Calculated properties

In2 K1 [Imma]
functional: r²SCAN
heat of formation: -0.27 eV per atom

Nb2Al3 [P4/m]
functional: GGA-PBEsol
intrinsic resistivity at 300 K: 29.8 micro-ohm cm

ordered CuIn0.5Al0.5O2 [C2/m]
functional: r²SCAN
softest optical mode frequency at q = 0 (negative if unstable): 104.9 1/cm
lattice thermal conductivity at 300 K, averaged over x, y and z: 19.36 W m-1 K-1
mean phonon thermal conductivity κph at 300 K, excluding phonon-isotope scattering: 19.54 W m-1 K-1

Ba1 F2 Mg1 S1 [P4mm]
functional: r²SCAN
electron band mass: 0.51 m0

Ga1 Ge1 La1 Zn2 [Imm2]
functional: r²SCAN
electron-phonon coupling strength λ: 0.369
electron mean free path at 300 K: 8.108 nm

Mo1 Nb3 [Fm-3m]
functional: r2SCAN+SOC
calculated band gap: 0.00 eV

thortveitite-type In2Ge2O7 [C2/m], +0.5% biaxial strain in the (001) plane
functional: r²SCAN
longest center-to-vertex distance in the In coordination polyhedron: 2.241 Å
ε⊥ (normal to the (001) plane): -0.533 %

BaWF6 [P312]
functional: r2SCAN+SOC
calculated band gap: 0.00 eV

Al3Ni2 [Immm], +2% biaxial strain in the (100) plane
functional: optB88-vdW
average DOS within approximately ±0.2 eV of the Fermi level: 0.433 states/eV per atom

Al1 O4 Sc1 Zn1 [R3m], +2.4% uniaxial strain along [0001], other dimensions held
functional: HSE
calculated band gap: 4.86 eV

Al5 N6 Sc1 [P3m1], +3% biaxial strain in the (0001) plane
functional: r²SCAN
V/N: 11.4 A^3/atom

K2 O4 U1 [I4/mmm]
functional: BLYP
remark: doubtful: it includes the strain energy of another functional's geometry
heat of formation: -2.85 eV per atom
observed: formation enthalpy = -1921.3 kJ/mol (298 K)